DFT results

Within PET-MAD-S 1.6 (machine-learned potential), a neutral silicon antisite on the germanium site (site 4 of 7) in Ge$_7$Si$_4$C [Cm] (36 atoms per supercell, pure elements as reference) is found to have a formation energy of -0.29 eV.

The (110) surface plane of HfFePtAl [F$\bar{4}$3m] (t$_{film}$ = 6.6 Å) was studied in DFT-r2SCAN (remark: doubtful), where its net magnetic moment equals 0.45 μB/atom.